Calculated properties

When MoSTe [#156] is calculated with PBE+D3(BJ), the calculated ε(lowest unoccupied) − ε(highest occupied) is 0.000 eV.
When zinc substituting for indium (site 1 of 5) in In$_5$PAs$_4$ [#8] (20% Zn) is calculated with optB88-vdW, the calculated ε(lowest unoccupied) − ε(highest occupied) is 0.000 eV.
When bromine substituting for sulfur (site 2 of 3) in HfSnS$_3$Se [#156] (1 in 12) is calculated with r²SCAN0, the calculated ε(lowest unoccupied) − ε(highest occupied) is 0.000 eV.
When P substituting for As in NbAs [I41md] (1 in 18) is calculated with HSE06@PBE, the calculated ε(lowest unoccupied) − ε(highest occupied) is 0.085 eV.
We ran PBEsol on Sb substituting for Sn (site 2 of 2) in PbSn4Te5 [I4/mmm] (25% Sb) and found that its calculated ε(lowest unoccupied) − ε(highest occupied) is 0.000 eV.
When Li$_2$NbBiO$_6$ [#146] is calculated with HSE06@PBE, the calculated ε(lowest unoccupied) − ε(highest occupied) is 2.786 eV.
We ran PBE on a neutral Ru vacancy (site 1 of 2) in Ru4Ge3C [R3] (32-atom cell) and found that its calculated ε(lowest unoccupied) − ε(highest occupied) is 0.000 eV.
We ran HSEsol on vanadium substituting for molybdenum in C40 moly disilicide (16.7% V) and found that its calculated ε(lowest unoccupied) − ε(highest occupied) is 0.000 eV and its maximum site-projected spin moment is 0.578 μB.
When P substituting for Se in HfSe2 [P-3m1] (under -0.75% of biaxial strain in the (0001) plane, 1 in 18) is calculated with PBE+D3(BJ), the calculated ε(lowest unoccupied) − ε(highest occupied) is 0.000 eV.
When a neutral missing phosphorus atom (next to 4 Al) in In$_3$Al$_3$P$_2$Sb$_4$ [#156] (36-atom cell) is calculated with LDA, the calculated ε(lowest unoccupied) − ε(highest occupied) is 0.000 eV.
When carbon substituting for nitrogen (next to 3 Ga and 3 Sc) in YScGaN$_3$ [#156] (1 in 12) is calculated with mBJ, the calculated ε(lowest unoccupied) − ε(highest occupied) is 0.788 eV.
When a neutral missing phosphorus atom in c-boron monophosphide (32-atom cell) is calculated with HSEsol, the calculated ε(lowest unoccupied) − ε(highest occupied) is 0.000 eV and the maximum site-projected spin moment is 0.093 μB.
When In2AlGaAs3Sb [Pm] is calculated with PBEsol, the calculated ε(lowest unoccupied) − ε(highest occupied) is 0.000 eV.
We ran vdW-DF-cx on CuPt-ordered InGaSb2 [R3m] and found that its calculated ε(lowest unoccupied) − ε(highest occupied) is 0.000 eV.
We ran PBE+D4 on a neutral copper interstitial in trigonal tellurium [#154] (27-atom cell) and found that its calculated ε(lowest unoccupied) − ε(highest occupied) is 0.000 eV.
We ran HSE06 on In$_2$Ga$_3$As$_3$Sb$_2$ [#8] and found that its calculated ε(lowest unoccupied) − ε(highest occupied) is 0.123 eV.
When a neutral missing molybdenum atom (next to 3 Se and 3 Te) in Mo$_2$Se$_3$Te [#156] (24-atom cell) is calculated with r²SCAN+rVV10 (remark: doubtful: the moment doesn't fit the electron count, so bands are partly filled on this k-mesh), the calculated ε(lowest unoccupied) − ε(highest occupied) is 0.000 eV.
We ran PBEsol on Sb substituting for Si (site 2 of 4) in SnSi2Ge3 [P3m1] (1 in 12) and found that its calculated ε(lowest unoccupied) − ε(highest occupied) is 0.000 eV.
When neutral antisite tin on the germanium sublattice in Sn$_2$GeSi [#160] (28-atom cell) is calculated with r2SCAN, the calculated ε(lowest unoccupied) − ε(highest occupied) is 0.017 eV.
When antimony substituting for tin in SnGe$_7$ [#25] (1 in 4) is calculated with GFN1-xTB (tight binding), the calculated ε(lowest unoccupied) − ε(highest occupied) is 0.000 eV.
We ran LDA on titanium substituting for tungsten in WMoSe$_2$Te$_2$ [#156] (1 in 4) and found that its calculated ε(lowest unoccupied) − ε(highest occupied) is 0.000 eV.
We ran GFN1-xTB (tight binding) on antimony substituting for tungsten (site 2 of 2) in W$_3$MoSe$_8$ [#187] (1 in 9) and found that its calculated ε(lowest unoccupied) − ε(highest occupied) is 0.000 eV.
When gallium substituting for silicon in Si$_3$Ge$_5$ [#215] (16.7% Ga) is calculated with PBE, the calculated ε(lowest unoccupied) − ε(highest occupied) is 0.000 eV.
We ran PBE on sulfur substituting for arsenic (site 3 of 3) in Al$_6$PAs$_3$Sb$_2$ [#1] (1 in 6) and found that its calculated ε(lowest unoccupied) − ε(highest occupied) is 0.000 eV.